Computed values

bixbyite indium(III) oxide, Fᵢ-Mg_{In} pair, charge -1, spin 1/2, on the In site with 6 O at a mean 2.18 Å, about C1 symmetry, nucleus: O with 3 In at 2.12 to 2.18 Å and 1 Mg at 2.19 Å, 2.61 Å from the atom with the most spin / DD-PBE0 on HSE06 geometries (remark: a lower, rearranged state exists) / isotropic ¹⁷O hyperfine constant A_iso -17.7 MHz / anisotropic ¹⁷O hyperfine coupling constant b (A∥ = a + 2b) -11.9 MHz / quadrupolar coupling constant χ of oxygen-17 1.72 MHz / spin density integrated over the atom's Voronoi cell 0.068 electrons
N loss from Ta(CH₃)NCl₂* to give Ta(CH₃)Cl₂* and N* on N-terminated ε-TaN(10-11) / harmonic transition-state theory on r2SCAN+rVV10//rev-vdW-DF2 (remark: the same calculation in rev-vdW-DF2 missed its lab check on barriers; the saddle has no imaginary mode on a rigid slab) / log10 of the forward rate constant in s⁻¹ at 200 °C -1.8 / log10 of the forward rate constant in s⁻¹ at 300 °C 0.5 / log10 of the forward rate constant in s⁻¹ at 400 °C 2.2 / log10 of the reverse reaction rate per site in s⁻¹ at unit coverages and 300 °C 7.4
an O vacancy with added NH near the interface of amorphous SiO2 on amorphous InGaZnO4, 1.3 Å into the amorphous InGaZnO4 from interface 1 / HSE06 (remark: one site in one model; the passivant doesn't stay bonded at the defect; the defect moves or rebonds away from this site) / net spin moment of the cell at charge +6 0.00 μ_B
HCHO adsorbed on Mo(110) precovered with 2.9 (CH3)3CN per nm², 1.75 nm² cell / RPBE//rev-vdW-DF2 (remark: the same calculation in rev-vdW-DF2 missed its lab check on clean surfaces) / chemisorption or physisorption energy (negative if bound) -1.08 eV